Relaxed structures from a DFT study of the reaction O-W(NtBu)2(NMe2)* + H2O → O-W(NtBu)(NHtBu)(NMe2)(OH)* (addition across a double bond; following O-H* + W(NtBu)2(NMe2)2 → O-W(NtBu)2(NMe2)* + HNMe2; the grafted W is bonded to one O of the surface) on α-cristobalite SiO2(101) with 4.9 single silanols per nm²

They can include metastable forms, forms that only their symmetry keeps from distorting, and reference structures, such as a clean host or a free molecule. Many lattices were held, and may come from another functional. Learned potentials proposed many of the starting structures, and made any amorphous part.

A slab (10 C, 41 H, 3 N, 65 O, 32 Si and 1 W atoms), relaxed in r2SCAN+rVV10 with the first 40 atoms held:
152
Lattice="12.8567 0 0 -2.0524 12.6918 0 0 0 27.5" pbc="T T F"
H 7.08 2.814 6
H 3.353 5.987 6
H -0.375 9.16 6
H 8.755 12.333 6
H 1.73 0.184 6.474
H 10.859 3.357 6.474
H 7.132 6.53 6.474
H 3.405 9.703 6.474
O 5.86 1.102 7.332
O 2.133 4.275 7.332
O 11.262 7.448 7.332
O 7.535 10.621 7.332
Si 6.589 2.542 7.355
Si 2.862 5.715 7.355
Si -0.866 8.888 7.355
Si 8.264 12.061 7.355
Si 2.254 0.295 7.843
O 9.267 0.518 7.773
Si 11.383 3.467 7.843
O 5.539 3.691 7.773
Si 7.656 6.64 7.843
O 1.812 6.864 7.773
Si 3.929 9.813 7.843
O 10.941 10.037 7.773
O 0 2.816 7.898
O 9.129 5.989 7.898
O 5.402 9.162 7.898
O 1.675 12.335 7.898
Si 5.232 0.017 8.345
O 2.383 1.84 8.29
Si 1.505 3.19 8.345
O 11.512 5.013 8.29
Si 10.634 6.363 8.345
O 7.785 8.186 8.29
Si 6.907 9.536 8.345
O 4.058 11.358 8.29
O 7.806 2.577 8.414
O 4.078 5.75 8.414
O 0.351 8.923 8.414
O 9.481 12.096 8.414
Si 5.383 4.897 8.845
Si 10.776 11.237 8.848
Si 9.106 1.719 8.854
O 10.41 2.674 8.867
O 6.683 5.852 8.864
Si 1.65 8.066 8.855
O 2.954 9.02 8.866
O -0.774 12.19 8.869
O 5.226 0.628 9.844
O 1.519 3.784 9.85
O 10.687 7.007 9.82
O 6.938 10.187 9.819
O 5.214 4.331 10.345
O 10.523 10.644 10.325
O 8.911 1.151 10.355
O 1.459 7.49 10.354
O 9.304 5.248 11.187
Si 10.02 6.699 11.247
O 5.451 8.506 11.178
Si 6.26 9.908 11.248
Si 4.591 0.395 11.313
O 0.113 2.107 11.328
Si 0.888 3.529 11.314
O 1.736 11.682 11.319
O 8.93 7.845 11.576
O 5.248 11.108 11.612
O 3.607 1.624 11.683
O -0.136 4.736 11.653
Si 11.054 10.769 11.848
Si 9.424 1.315 11.884
Si 5.722 4.566 11.864
Si 1.943 7.692 11.888
O -0.335 10.117 11.958
O 10.888 0.672 12.078
O 7.188 3.939 12.105
O 3.417 7.068 12.111
O 5.838 6.133 12.244
O 9.547 2.87 12.312
Si 4.955 7.482 12.338
O 2.059 9.249 12.295
O -1.66 12.319 12.286
O 5.786 0.411 12.411
Si 12.433 1.017 12.41
O 2.052 3.572 12.439
Si 8.742 4.266 12.356
O 11.167 6.747 12.389
O 7.416 9.871 12.378
Si 1.156 10.595 12.384
Si 8.724 8.98 12.712
O 8.376 0.534 12.839
Si 3.425 2.79 12.801
O 4.669 3.814 12.818
Si -0.366 5.893 12.764
O 0.905 6.889 12.841
O 10.009 9.955 12.782
Si 5.052 12.235 12.757
O 8.962 5.014 13.795
O 5.158 8.211 13.788
O -0.219 1.632 13.897
O 1.215 11.218 13.852
H 9.864 4.967 14.147
H 6.06 8.179 14.14
O 8.401 8.253 14.137
O -0.728 5.228 14.209
H 8.65 7.32 14.206
H 4.826 10.552 14.21
O 4.803 11.519 14.205
O 3.388 2.206 14.305
H 0.398 1.186 14.512
H -0.238 4.442 14.48
H 2.642 1.682 14.695
H 11.119 8.728 14.77
H 4.496 0.935 14.985
H -0.012 8.921 15.106
H 3.254 12.292 15.076
H 9.595 10.498 15.189
C -1.013 9.222 15.427
N -1.176 10.669 15.363
O 4.609 0.122 15.515
W 0.475 11.692 15.604
H 10.184 12.129 15.568
H 1.577 3.347 15.832
C 10.34 11.067 15.753
N 1.808 0.637 15.942
H -0.035 2.672 16.191
H -1.165 8.853 16.455
C 0.962 2.863 16.597
H 10.167 10.871 16.824
H 2.284 8.535 16.924
H 3.632 2.372 16.992
N 1.145 10.941 17.033
C 1.616 1.558 17.075
H 3.792 10.551 17.222
H 0.862 3.556 17.436
H 12.578 0.682 17.682
C 2.975 1.872 17.707
H 0.796 8.393 17.879
C 1.819 8.776 17.884
H 3.462 0.949 18.031
C 0.707 0.887 18.109
C 1.828 10.291 18.115
C 3.273 10.803 18.151
H 3.294 11.889 18.266
H -0.906 12.634 18.437
H 2.84 2.528 18.572
H 2.377 8.268 18.676
H 0.576 1.538 18.978
H 3.814 10.347 18.986
H 0.079 10.302 19.398
C 1.122 10.628 19.431
H 1.142 11.706 19.612
H 1.617 10.127 20.268

A slab (10 C, 41 H, 3 N, 65 O, 32 Si and 1 W atoms), relaxed in r2SCAN+rVV10 with the first 40 atoms held:
152
Lattice="12.8567 0 0 -2.0524 12.6918 0 0 0 27.5" pbc="T T F"
H 7.08 2.814 6
H 3.353 5.987 6
H -0.375 9.16 6
H 8.755 12.333 6
H 1.73 0.184 6.474
H 10.859 3.357 6.474
H 7.132 6.53 6.474
H 3.405 9.703 6.474
O 5.86 1.102 7.332
O 2.133 4.275 7.332
O 11.262 7.448 7.332
O 7.535 10.621 7.332
Si 6.589 2.542 7.355
Si 2.862 5.715 7.355
Si -0.866 8.888 7.355
Si 8.264 12.061 7.355
Si 2.254 0.295 7.843
O 9.267 0.518 7.773
Si 11.383 3.467 7.843
O 5.539 3.691 7.773
Si 7.656 6.64 7.843
O 1.812 6.864 7.773
Si 3.929 9.813 7.843
O 10.941 10.037 7.773
O 0 2.816 7.898
O 9.129 5.989 7.898
O 5.402 9.162 7.898
O 1.675 12.335 7.898
Si 5.232 0.017 8.345
O 2.383 1.84 8.29
Si 1.505 3.19 8.345
O 11.512 5.013 8.29
Si 10.634 6.363 8.345
O 7.785 8.186 8.29
Si 6.907 9.536 8.345
O 4.058 11.358 8.29
O 7.806 2.577 8.414
O 4.078 5.75 8.414
O 0.351 8.923 8.414
O 9.481 12.096 8.414
Si 10.775 11.238 8.844
Si 9.109 1.721 8.854
O 10.409 2.679 8.865
Si 5.378 4.892 8.855
O 6.682 5.847 8.866
Si 1.65 8.066 8.856
O 2.955 9.02 8.866
O -0.774 12.188 8.87
O 5.231 0.627 9.841
O 1.533 3.832 9.824
O 10.678 7.006 9.821
O 6.932 10.177 9.825
O 10.51 10.649 10.323
O 8.948 1.155 10.361
O 5.187 4.325 10.357
O 1.46 7.5 10.36
O 0.142 2.108 11.226
O 9.228 5.298 11.191
Si 9.999 6.722 11.248
O 5.473 8.494 11.213
Si 4.593 0.386 11.307
Si 0.888 3.549 11.27
Si 6.265 9.909 11.264
O 1.759 11.66 11.313
O -0.166 4.727 11.62
O 8.953 7.905 11.582
O 5.252 11.111 11.625
O 3.592 1.602 11.662
Si 11.052 10.806 11.835
Si 9.431 1.358 11.896
Si 5.666 4.524 11.893
Si 1.923 7.694 11.902
O -0.343 10.148 11.954
O 7.147 3.922 12.12
O 3.402 7.086 12.14
O 10.907 0.759 12.158
O 9.528 2.921 12.297
O 5.784 6.092 12.279
O 2.028 9.243 12.335
O -1.665 12.359 12.261
O 5.791 0.42 12.399
Si 12.471 1.083 12.374
O 2.041 3.591 12.397
Si 8.692 4.298 12.357
O 11.147 6.737 12.389
Si 4.948 7.469 12.361
O 7.427 9.9 12.391
Si 1.15 10.608 12.4
Si -0.387 5.872 12.746
Si 8.742 9.025 12.732
O 8.382 0.565 12.833
Si 3.36 2.733 12.808
O 0.881 6.869 12.832
O 10.021 10.015 12.812
Si 5.064 12.256 12.758
O 4.634 3.738 12.852
O -0.105 1.764 13.831
O 8.912 5.043 13.798
O 5.166 8.191 13.812
O 1.178 11.268 13.844
H 0.83 1.805 14.096
H 9.815 4.989 14.147
H 6.079 8.209 14.137
O 2.994 2.085 14.238
O -0.737 5.178 14.183
H 8.663 7.348 14.205
O 8.437 8.288 14.155
H 4.722 10.619 14.231
O 4.842 11.577 14.22
H -0.362 4.304 14.347
H 3.591 1.407 14.675
H 10.486 11.393 14.702
H 3.06 12.607 14.875
H 2.963 7.943 15
H 11.152 8.989 15.028
O 4.388 0.193 15.456
C -1.872 11.582 15.657
H -1.537 12.62 15.68
H 1.524 7.342 15.845
W 1.063 11.356 15.81
N -0.755 10.672 15.854
C 2.559 7.668 15.974
C -1.204 9.294 15.956
H -0.362 8.631 16.138
H 4.561 9.515 16.162
H 3.141 6.826 16.361
N 1.912 9.956 16.368
H 10.237 11.443 16.45
H 10.923 9.193 16.772
C 2.647 8.855 16.94
C 4.103 9.288 17.125
H 3.312 0.74 17.201
N 0.674 12.606 17.292
H 4.672 8.479 17.592
H 4.163 10.176 17.758
H 0.416 1.049 18.126
H 0.981 8.214 18.181
C 2.034 8.487 18.293
H -1.569 11.241 18.294
H 1.805 2.024 18.63
H 2.566 7.633 18.721
H -0.064 10.41 18.721
C 0.117 12.573 18.651
C 1.255 1.099 18.825
C -0.673 11.296 18.914
H 2.105 9.325 18.99
H 3.921 0.872 19.476
H 1.946 11.796 19.52
C 1.282 12.656 19.645
H 0.857 1.147 19.844
H -0.988 11.275 19.961
H 0.919 12.671 20.677

A slab (10 C, 41 H, 3 N, 65 O, 32 Si and 1 W atoms), relaxed in r2SCAN+rVV10 with the first 40 atoms held:
152
Lattice="12.8567 0 0 -2.0524 12.6918 0 0 0 27.5" pbc="T T F"
H 7.08 2.814 6
H 3.353 5.987 6
H -0.375 9.16 6
H 8.755 12.333 6
H 1.73 0.184 6.474
H 10.859 3.357 6.474
H 7.132 6.53 6.474
H 3.405 9.703 6.474
O 5.86 1.102 7.332
O 2.133 4.275 7.332
O 11.262 7.448 7.332
O 7.535 10.621 7.332
Si 6.589 2.542 7.355
Si 2.862 5.715 7.355
Si -0.866 8.888 7.355
Si 8.264 12.061 7.355
Si 2.254 0.295 7.843
O 9.267 0.518 7.773
Si 11.383 3.467 7.843
O 5.539 3.691 7.773
Si 7.656 6.64 7.843
O 1.812 6.864 7.773
Si 3.929 9.813 7.843
O 10.941 10.037 7.773
O 0 2.816 7.898
O 9.129 5.989 7.898
O 5.402 9.162 7.898
O 1.675 12.335 7.898
Si 5.232 0.017 8.345
O 2.383 1.84 8.29
Si 1.505 3.19 8.345
O 11.512 5.013 8.29
Si 10.634 6.363 8.345
O 7.785 8.186 8.29
Si 6.907 9.536 8.345
O 4.058 11.358 8.29
O 7.806 2.577 8.414
O 4.078 5.75 8.414
O 0.351 8.923 8.414
O 9.481 12.096 8.414
Si 9.101 1.718 8.848
O 10.41 2.668 8.868
Si 5.382 4.893 8.851
O 6.682 5.85 8.866
Si 1.652 8.066 8.852
O 2.955 9.021 8.866
Si 10.775 11.237 8.851
O -0.775 12.19 8.868
O 5.255 0.672 9.827
O 1.498 3.779 9.85
O 10.687 7.013 9.818
O 6.956 10.179 9.821
O 8.852 1.14 10.331
O 10.539 10.652 10.338
O 5.218 4.318 10.354
O 1.478 7.483 10.351
O 9.351 5.248 11.211
O 5.556 8.453 11.203
O 1.788 11.655 11.169
Si 4.641 0.371 11.29
Si 0.926 3.555 11.342
Si 10.055 6.705 11.263
Si 6.316 9.883 11.265
O 0.177 2.129 11.457
O 8.975 7.851 11.62
O 5.271 11.052 11.632
O 3.633 1.556 11.735
O -0.087 4.761 11.703
Si 9.428 1.278 11.837
O 10.89 0.604 11.899
Si 5.763 4.509 11.869
Si 1.989 7.693 11.874
Si 11.078 10.799 11.856
O -0.296 10.164 11.957
O 7.242 3.904 12.072
O 3.463 7.073 12.098
O 9.597 2.83 12.265
Si 8.796 4.227 12.348
O 5.855 6.069 12.278
Si 5.01 7.441 12.349
O 2.107 9.26 12.254
Si 1.223 10.612 12.273
O -1.663 12.34 12.318
O 5.815 0.333 12.398
Si 12.367 1.007 12.428
O 2.158 3.634 12.39
O 11.215 6.773 12.386
O 7.487 9.889 12.381
Si 8.784 8.999 12.748
O 8.405 0.511 12.825
Si 3.452 2.755 12.806
O 4.758 3.706 12.844
Si -0.322 5.932 12.802
O 10.083 9.962 12.829
Si 5.096 12.187 12.777
O 0.957 6.923 12.851
O 1.35 11.351 13.693
O 9.007 4.928 13.81
O 5.195 8.155 13.808
O 12.236 1.494 13.956
H 6.106 8.203 14.135
H 9.913 4.894 14.154
O 8.44 8.294 14.181
O 4.951 11.501 14.24
O 3.102 2.241 14.305
O -0.677 5.323 14.26
H 8.729 7.378 14.282
H 4.702 10.569 14.258
H -0.049 2.161 14.38
H -0.048 4.686 14.656
H 3.606 1.549 14.835
H 1.79 2.998 15.008
H 6.755 1.236 15.134
H 2.921 7.924 15.098
H 5.65 2.626 15.155
O 0.905 3.346 15.297
H 10.73 10.708 15.626
W 1.44 11.575 15.58
H -0.69 9.684 15.743
C 6.216 1.931 15.779
H 1.313 7.714 15.818
N 4.288 0.439 15.982
C 2.38 7.796 16.038
H 0.114 0.432 16.222
H 0.851 3.203 16.246
C -1.215 10.522 16.208
N -0.379 11.717 16.225
H 6.951 2.508 16.347
H 4.71 9.234 16.323
N 2.192 10.18 16.324
H 2.715 6.862 16.501
C 5.3 1.163 16.739
C 0.996 0.164 16.817
H 1.677 1.015 16.857
H 4.595 12.179 16.918
C 2.655 8.981 16.972
H 3.958 2.843 17.053
H -1.504 10.229 17.227
C 4.156 9.089 17.254
C 6.13 0.19 17.574
C 4.558 2.149 17.649
H 4.517 8.17 17.726
H -1.386 12.619 17.839
H 4.365 9.93 17.919
H 0.811 8.738 18.088
H 6.872 0.734 18.165
H 5.271 2.734 18.238
H 3.898 1.611 18.336
C 1.884 8.814 18.285
H 3.434 12.315 18.253
H 2.208 7.907 18.804
H 2.056 9.672 18.94

A slab (10 C, 41 H, 3 N, 65 O, 32 Si and 1 W atoms), relaxed in r2SCAN+rVV10 with the first 40 atoms held:
152
Lattice="12.8567 0 0 -2.0524 12.6918 0 0 0 27.5" pbc="T T F"
H 7.08 2.814 6
H 3.353 5.987 6
H -0.375 9.16 6
H 8.755 12.333 6
H 1.73 0.184 6.474
H 10.859 3.357 6.474
H 7.132 6.53 6.474
H 3.405 9.703 6.474
O 5.86 1.102 7.332
O 2.133 4.275 7.332
O 11.262 7.448 7.332
O 7.535 10.621 7.332
Si 6.589 2.542 7.355
Si 2.862 5.715 7.355
Si -0.866 8.888 7.355
Si 8.264 12.061 7.355
Si 2.254 0.295 7.843
O 9.267 0.518 7.773
Si 11.383 3.467 7.843
O 5.539 3.691 7.773
Si 7.656 6.64 7.843
O 1.812 6.864 7.773
Si 3.929 9.813 7.843
O 10.941 10.037 7.773
O 0 2.816 7.898
O 9.129 5.989 7.898
O 5.402 9.162 7.898
O 1.675 12.335 7.898
Si 5.232 0.017 8.345
O 2.383 1.84 8.29
Si 1.505 3.19 8.345
O 11.512 5.013 8.29
Si 10.634 6.363 8.345
O 7.785 8.186 8.29
Si 6.907 9.536 8.345
O 4.058 11.358 8.29
O 7.806 2.577 8.414
O 4.078 5.75 8.414
O 0.351 8.923 8.414
O 9.481 12.096 8.414
Si 5.382 4.897 8.846
Si 10.775 11.237 8.848
Si 9.106 1.719 8.854
O 10.409 2.674 8.866
O 6.683 5.852 8.864
Si 1.649 8.066 8.855
O 2.954 9.019 8.865
O -0.774 12.189 8.868
O 5.231 0.636 9.841
O 1.519 3.784 9.849
O 10.686 7.008 9.819
O 6.939 10.183 9.82
O 5.213 4.331 10.346
O 10.522 10.645 10.326
O 8.915 1.149 10.355
O 1.456 7.492 10.355
O 9.307 5.246 11.186
Si 10.022 6.698 11.248
O 5.463 8.496 11.183
Si 4.596 0.388 11.307
O 0.115 2.104 11.327
Si 0.891 3.526 11.313
Si 6.266 9.9 11.252
O 1.75 11.668 11.287
O 8.933 7.843 11.581
O 5.25 11.097 11.617
O 3.603 1.606 11.689
O -0.134 4.732 11.655
Si 11.057 10.768 11.847
Si 9.428 1.313 11.884
Si 5.722 4.558 11.865
Si 1.942 7.691 11.888
O -0.329 10.12 11.947
O 10.892 0.671 12.08
O 7.191 3.935 12.098
O 3.417 7.066 12.104
O 9.55 2.868 12.312
O 5.834 6.123 12.255
Si 4.955 7.474 12.342
O 2.058 9.246 12.301
O -1.657 12.317 12.29
O 5.79 0.401 12.406
Si 12.437 1.015 12.41
O 2.057 3.567 12.435
Si 8.745 4.264 12.355
O 11.172 6.747 12.386
O 7.424 9.869 12.381
Si 1.163 10.599 12.367
Si 8.731 8.978 12.718
O 8.38 0.529 12.836
Si 3.424 2.777 12.802
O 4.675 3.795 12.815
Si -0.364 5.889 12.765
O 0.908 6.884 12.842
O 10.017 9.953 12.785
Si 5.057 12.228 12.756
O 8.96 5.013 13.793
O 5.147 8.205 13.793
O 1.229 11.257 13.819
O -0.209 1.637 13.895
H 9.861 4.967 14.149
O 8.411 8.255 14.144
O -0.731 5.224 14.209
H 8.657 7.322 14.216
H 6.044 8.175 14.156
H 4.812 10.557 14.228
O 4.814 11.524 14.21
O 3.384 2.205 14.31
H 0.385 1.176 14.518
H -0.258 4.425 14.471
H 2.651 1.67 14.707
H 11.161 8.723 14.73
H 4.528 0.941 14.981
H 0.035 8.902 15.039
H 3.3 12.304 15.056
H 9.646 10.516 15.196
C -0.96 9.192 15.392
N -1.121 10.64 15.382
O 4.652 0.125 15.503
W 0.531 11.668 15.601
H 10.263 12.102 15.705
C 10.401 11.026 15.802
H 1.438 3.275 15.883
N 1.863 0.598 15.99
H -0.095 2.487 16.338
H -1.092 8.784 16.406
H 3.236 9.193 16.382
C 0.906 2.755 16.687
H 3.626 2.474 16.895
H 10.226 10.746 16.854
H 3.936 10.716 16.975
N 1.267 10.876 16.975
C 1.687 1.51 17.128
C 3.406 9.808 17.271
H 0.801 3.447 17.526
H 1.177 8.237 17.499
C 3.061 1.935 17.659
H -0.079 0.489 17.879
C 2.068 10.169 17.933
H 3.636 1.056 17.956
H 4.039 9.247 17.965
C 0.911 0.787 18.232
C 1.333 8.891 18.36
H 2.937 2.59 18.526
H -0.6 12.581 18.542
H 0.359 9.14 18.788
H 2.843 11.971 18.855
H 0.784 1.441 19.1
H 1.917 8.349 19.109
C 2.313 11.063 19.152
H 1.365 11.349 19.613
H 2.916 10.535 19.896

A slab (10 C, 41 H, 3 N, 65 O, 32 Si and 1 W atoms), relaxed in r2SCAN+rVV10 with the first 40 atoms held:
152
Lattice="12.8567 0 0 -2.0524 12.6918 0 0 0 27.5" pbc="T T F"
H 7.08 2.814 6
H 3.353 5.987 6
H -0.375 9.16 6
H 8.755 12.333 6
H 1.73 0.184 6.474
H 10.859 3.357 6.474
H 7.132 6.53 6.474
H 3.405 9.703 6.474
O 5.86 1.102 7.332
O 2.133 4.275 7.332
O 11.262 7.448 7.332
O 7.535 10.621 7.332
Si 6.589 2.542 7.355
Si 2.862 5.715 7.355
Si -0.866 8.888 7.355
Si 8.264 12.061 7.355
Si 2.254 0.295 7.843
O 9.267 0.518 7.773
Si 11.383 3.467 7.843
O 5.539 3.691 7.773
Si 7.656 6.64 7.843
O 1.812 6.864 7.773
Si 3.929 9.813 7.843
O 10.941 10.037 7.773
O 0 2.816 7.898
O 9.129 5.989 7.898
O 5.402 9.162 7.898
O 1.675 12.335 7.898
Si 5.232 0.017 8.345
O 2.383 1.84 8.29
Si 1.505 3.19 8.345
O 11.512 5.013 8.29
Si 10.634 6.363 8.345
O 7.785 8.186 8.29
Si 6.907 9.536 8.345
O 4.058 11.358 8.29
O 7.806 2.577 8.414
O 4.078 5.75 8.414
O 0.351 8.923 8.414
O 9.481 12.096 8.414
Si 5.382 4.896 8.846
Si 10.775 11.237 8.849
Si 9.107 1.719 8.855
O 10.409 2.674 8.865
O 6.683 5.852 8.864
Si 1.65 8.066 8.855
O 2.954 9.02 8.865
O -0.775 12.19 8.868
O 5.238 0.638 9.838
O 10.686 7.013 9.816
O 6.93 10.187 9.82
O 1.508 3.776 9.854
O 5.209 4.332 10.347
O 10.523 10.645 10.326
O 8.919 1.152 10.358
O 1.46 7.493 10.355
O 9.308 5.249 11.179
Si 10.015 6.705 11.24
O 5.456 8.504 11.189
Si 4.591 0.396 11.299
Si 0.884 3.534 11.323
Si 6.259 9.909 11.253
O 1.742 11.68 11.281
O 0.102 2.117 11.364
O 8.919 7.845 11.566
O 5.245 11.107 11.624
O 3.599 1.624 11.656
O -0.131 4.749 11.662
Si 11.056 10.767 11.849
Si 9.423 1.319 11.891
Si 5.719 4.56 11.866
Si 1.944 7.703 11.889
O -0.328 10.125 11.948
O 10.883 0.673 12.101
O 7.191 3.941 12.095
O 3.415 7.073 12.114
O 9.547 2.875 12.314
O 5.829 6.126 12.253
Si 4.954 7.48 12.347
O 2.064 9.26 12.292
O -1.666 12.316 12.29
O 5.776 0.412 12.406
Si 12.429 1.013 12.436
O 2.058 3.577 12.439
Si 8.743 4.272 12.351
O 11.164 6.763 12.379
O 7.421 9.878 12.378
Si 1.164 10.61 12.366
Si 8.723 8.978 12.707
O 8.366 0.543 12.839
Si 3.423 2.777 12.785
O 4.677 3.791 12.818
Si -0.37 5.914 12.762
O 0.903 6.906 12.843
O 10.014 9.944 12.778
Si 5.044 12.241 12.762
O 8.955 5.03 13.785
O 5.155 8.204 13.799
O 1.237 11.266 13.818
O -0.209 1.604 13.933
H 9.856 4.989 14.143
O 8.396 8.243 14.128
O -0.747 5.262 14.211
H 8.641 7.308 14.193
H 6.056 8.174 14.153
H 4.817 10.572 14.232
O 4.795 11.539 14.216
O 3.379 2.159 14.279
H -0.238 4.499 14.505
H 0.373 1.113 14.551
H 2.608 1.683 14.657
H 11.251 8.614 14.666
H 0.126 8.89 14.888
H 4.467 0.932 15.007
H 3.254 12.311 15.122
H 9.676 10.244 15.236
C -0.864 9.123 15.293
N -1.107 10.559 15.298
O 4.595 0.13 15.552
W 0.497 11.648 15.597
H 10.169 11.911 15.593
H 0.826 3.044 15.815
C 10.408 10.862 15.763
N 1.759 0.542 15.998
H -0.92 8.704 16.311
H 2.498 3.205 16.389
H 3.1 9.043 16.592
C 1.49 2.898 16.674
H 12.157 1.249 16.841
H 10.302 10.651 16.84
H 1.595 8.195 16.987
N 1.178 10.843 16.989
C 1.454 1.433 17.126
C 2.403 8.805 17.4
H 1.148 3.547 17.485
C 0.044 1.103 17.629
H 3.682 11.218 17.797
H 3.481 1.393 17.893
H -0.006 0.066 17.968
C 1.84 10.091 18.017
H 2.933 8.216 18.154
C 2.463 1.227 18.255
H -0.213 1.758 18.467
H 2.402 0.204 18.634
C 2.982 10.939 18.589
H 0.006 9.162 18.71
H 2.593 11.856 19.035
H 2.26 1.922 19.076
C 0.832 9.748 19.119
H 3.523 10.377 19.355
H 0.423 10.659 19.562
H 1.317 9.166 19.909

A slab (10 C, 41 H, 3 N, 65 O, 32 Si and 1 W atoms), relaxed in r2SCAN+rVV10 with the first 40 atoms held:
152
Lattice="12.8567 0 0 -2.0524 12.6918 0 0 0 27.5" pbc="T T F"
H 7.08 2.814 6
H 3.353 5.987 6
H -0.375 9.16 6
H 8.755 12.333 6
H 1.73 0.184 6.474
H 10.859 3.357 6.474
H 7.132 6.53 6.474
H 3.405 9.703 6.474
O 5.86 1.102 7.332
O 2.133 4.275 7.332
O 11.262 7.448 7.332
O 7.535 10.621 7.332
Si 6.589 2.542 7.355
Si 2.862 5.715 7.355
Si -0.866 8.888 7.355
Si 8.264 12.061 7.355
Si 2.254 0.294 7.843
O 9.266 0.518 7.774
Si 11.383 3.467 7.843
O 5.539 3.691 7.774
Si 7.656 6.64 7.843
O 1.812 6.864 7.774
Si 3.929 9.813 7.843
O 10.942 10.037 7.774
O 0 2.816 7.898
O 9.129 5.989 7.898
O 5.402 9.162 7.898
O 1.675 12.335 7.898
Si 5.232 0.017 8.345
O 2.383 1.84 8.29
Si 1.505 3.19 8.345
O 11.512 5.013 8.29
Si 10.634 6.363 8.345
O 7.785 8.186 8.29
Si 6.907 9.536 8.345
O 4.058 11.358 8.29
O 7.806 2.577 8.414
O 4.078 5.75 8.414
O 0.351 8.923 8.414
O 9.48 12.096 8.414
Si 9.101 1.718 8.848
O 10.41 2.668 8.869
Si 5.382 4.893 8.852
O 6.682 5.851 8.867
Si 1.652 8.066 8.852
O 2.955 9.021 8.867
Si 10.774 11.237 8.851
O -0.775 12.19 8.869
O 5.257 0.67 9.828
O 10.688 7.014 9.818
O 6.955 10.178 9.822
O 1.502 3.778 9.85
O 8.853 1.139 10.332
O 10.535 10.653 10.337
O 5.219 4.316 10.354
O 1.475 7.487 10.352
O 9.351 5.246 11.207
O 5.558 8.45 11.207
O 1.794 11.648 11.17
Si 4.643 0.365 11.291
Si 0.93 3.551 11.342
Si 10.056 6.703 11.262
Si 6.317 9.881 11.267
O 0.181 2.124 11.453
O 8.975 7.848 11.622
O 5.273 11.05 11.637
O 3.633 1.547 11.738
O -0.084 4.754 11.705
Si 9.431 1.278 11.836
O 10.892 0.601 11.897
Si 5.763 4.505 11.87
Si 1.987 7.692 11.875
O -0.296 10.16 11.948
Si 11.078 10.797 11.854
O 7.244 3.902 12.073
O 3.461 7.07 12.093
O 9.601 2.83 12.263
Si 8.798 4.226 12.346
O 5.852 6.064 12.281
O 2.104 9.257 12.266
Si 1.22 10.61 12.274
O -1.66 12.337 12.319
O 5.817 0.328 12.401
Si 12.369 1.004 12.426
O 2.16 3.625 12.393
O 11.216 6.767 12.384
Si 5.008 7.437 12.35
O 7.49 9.886 12.383
O 8.409 0.513 12.826
Si 3.455 2.747 12.808
O 4.762 3.697 12.845
Si -0.322 5.927 12.801
Si 8.787 8.996 12.75
O 10.085 9.959 12.829
Si 5.101 12.187 12.78
O 0.957 6.918 12.85
O 1.335 11.357 13.691
O 9.012 4.928 13.806
O 5.181 8.145 13.812
O 12.237 1.495 13.952
H 9.919 4.897 14.147
H 6.091 8.211 14.139
O 8.448 8.293 14.184
O 4.97 11.511 14.249
O 3.106 2.234 14.309
O -0.678 5.319 14.26
H 8.73 7.375 14.282
H 4.645 10.603 14.283
H -0.047 2.16 14.377
H -0.048 4.682 14.655
H 3.602 1.539 14.837
H 1.792 2.997 15.01
H 2.863 7.901 15.034
H 6.716 1.21 15.18
H 5.623 2.609 15.235
O 0.907 3.345 15.297
W 1.401 11.554 15.583
H 1.249 7.691 15.742
H 10.677 10.7 15.659
C 6.186 1.896 15.843
H -0.75 9.664 15.771
N 4.257 0.405 16.015
C 2.316 7.761 15.969
H 0.086 0.426 16.221
H 0.853 3.204 16.246
C -1.264 10.511 16.233
N -0.417 11.699 16.228
H 4.65 9.181 16.281
N 2.137 10.139 16.304
H 6.929 2.455 16.42
H 2.64 6.815 16.416
C 0.97 0.157 16.813
H 1.657 1.003 16.841
C 5.267 1.114 16.788
C 2.596 8.925 16.926
H 4.562 12.128 16.947
H 3.921 2.787 17.125
C 4.097 9.021 17.209
H -1.543 10.233 17.258
C 6.093 0.128 17.612
C 4.524 2.087 17.713
H 4.455 8.092 17.662
H -1.408 12.624 17.84
H 4.31 9.848 17.89
H 0.753 8.664 18.042
H 6.833 0.662 18.214
C 1.826 8.733 18.237
H 5.237 2.666 18.306
H 3.394 12.241 18.278
H 3.866 1.54 18.394
H 2.15 7.815 18.736
H 2.003 9.577 18.91
